DFT results

Calculations on a Ga atom (bonded to 6 O; 3.79 Å from the defect) at interstitial H (charge +1; as a hydroxyl; nearest metals Zn at 2.3 Å, In at 2.5 Å, Zn at 2.6 Å, Ga at 2.6 Å and Zn at 2.8 Å) in amorphous form of InGaZnO4 with HSE06 on r²SCAN geometries (remark: such values missed their lab check; a learned potential made the glass) yield a ⁷¹Ga QCC (C_Q) of 11.3 MHz.